Within PBEsol0, trigonal Lu2Ge2O5 (No. 164) is found to have a calculated band gap of 2.13 eV.